(100) V<sub>7</sub>Te<sub>10</sub> surface (space group P-1); r²SCAN+rVV10; surface energy γ: 0.60 J/m^2
Li2NbO3 (space group Immm), (101) surface; r2SCAN meta-GGA; surface energy γ: 0.98 J/m^2
CuZn2AlSe4 (space group I-42m), (101) surface; r²SCAN+rVV10; surface energy γ: 0.65 J/m^2
(101) GaMg<sub>2</sub>Lu<sub>3</sub>Ge<sub>2</sub>O<sub>12</sub> surface (space group I4<sub>1</sub>/acd); r2SCAN meta-GGA (remark: may be polar); surface energy γ: 1.72 J/m^2
HfTi4N (space group C2/c), (11-3) surface; r2SCAN meta-GGA; surface energy γ: 2.31 J/m^2
(0001) Cd<sub>8</sub>Ag<sub>6</sub>Pt<sub>3</sub>Ba<sub>2</sub> surface (space group R-3m); r2SCAN meta-GGA; surface energy γ: 0.79 J/m^2
(301) CaNa<sub>8</sub> surface (space group I4/mmm); r2SCAN meta-GGA; surface energy γ: 0.26 J/m^2
CuSc3SiS7 (space group R-3), (0001) surface; r2SCAN meta-GGA; surface energy γ: 0.21 J/m^2
(11-20) Cd<sub>3</sub>TeSe<sub>2</sub> surface (space group P3m1); r²SCAN+rVV10; surface energy γ: 0.41 J/m^2
(110) Mg<sub>3</sub>B<sub>2</sub>N<sub>4</sub> surface (space group P2/c); r2SCAN meta-GGA; surface energy γ: 0.89 J/m^2
(111) In<sub>2</sub>Hg<sub>5</sub>Te<sub>8</sub> surface (space group I-4m2); r²SCAN+rVV10 (remark: perhaps lowered by a distortion); surface energy γ: 0.38 J/m^2
(110) Au<sub>6</sub>Pd<sub>4</sub>Nb<sub>5</sub> surface (space group P4<sub>2</sub>/n); r2SCAN meta-GGA; surface energy γ: 1.84 J/m^2
(101) Co<sub>2</sub>SiP surface (space group P2<sub>1</sub>/m), without spin polarization; r2SCAN meta-GGA; surface energy γ: 2.27 J/m^2
(110) Cu<sub>3</sub>Ge<sub>2</sub>Nb<sub>2</sub>O<sub>12</sub> surface (space group Pn-3); r²SCAN+U (remark: may be polar); surface energy γ: 1.38 J/m^2
(101) Ir<sub>2</sub>Os surface (space group Immm); r2SCAN meta-GGA; surface energy γ: 2.74 J/m^2
(112) PbPt<sub>2</sub>Er<sub>2</sub>Sm<sub>3</sub> surface (space group I-42m); r2SCAN meta-GGA; surface energy γ: 1.06 J/m^2
(211) AlYCa surface (space group P6<sub>3</sub>/mmc); r2SCAN meta-GGA; surface energy γ: 0.91 J/m^2
(11-23) Sr<sub>4</sub>Ga<sub>6</sub>O<sub>14</sub> surface (space group R3m); r2SCAN meta-GGA (remark: perhaps lowered by a distortion); surface energy γ: 1.11 J/m^2
CoCu2In3 (space group Cmmm), (041) surface; r2SCAN meta-GGA; surface energy γ: 1.04 J/m^2
(201) HfMgRb<sub>2</sub>O<sub>2</sub>F<sub>4</sub> surface (space group P4/mmm); r2SCAN meta-GGA; surface energy γ: 0.92 J/m^2
(21-31) Ti<sub>2</sub>Hf surface (space group P6/mmm); r2SCAN meta-GGA; surface energy γ: 2.18 J/m^2
(01-11) ScCuS<sub>2</sub> surface (space group P3m1); r²SCAN+rVV10 (remark: may be polar); surface energy γ: 0.75 J/m^2
L10 NiPt (space group P4/mmm), (001) surface; r2SCAN meta-GGA; surface energy γ: 2.37 J/m^2
In2SnO5 (space group C2/c), (001) surface; r2SCAN meta-GGA; surface energy γ: 1.40 J/m^2
(2-10) Zr<sub>2</sub>In<sub>2</sub>AgRbF<sub>16</sub> surface (space group P-1); r2SCAN meta-GGA; surface energy γ: 0.37 J/m^2
(2-1-11) Y<sub>3</sub>Ag<sub>2</sub>NaF<sub>12</sub> surface (space group P3); r2SCAN meta-GGA; surface energy γ: 0.69 J/m^2
(01-18) Zr<sub>3</sub>ScC<sub>4</sub> surface (space group R-3m); r2SCAN meta-GGA; surface energy γ: 1.66 J/m^2
(11-20) Ta<sub>7</sub>O<sub>13</sub>N<sub>3</sub> surface (space group R3m); r2SCAN meta-GGA; surface energy γ: 0.82 J/m^2
(21-31) C40 Al<sub>2</sub>W surface; r2SCAN meta-GGA; surface energy γ: 1.88 J/m^2
(101) HfSb<sub>2</sub>O<sub>5</sub> surface (space group Pbcn); r2SCAN meta-GGA (remark: perhaps lowered by a distortion); surface energy γ: 0.42 J/m^2
(110) TiIn<sub>2</sub>O<sub>5</sub> surface (space group Cmcm); r2SCAN meta-GGA; surface energy γ: 0.85 J/m^2
(0001) Ti<sub>6</sub>ThS<sub>14</sub> surface (space group R-3); r²SCAN+rVV10; surface energy γ: 0.11 J/m^2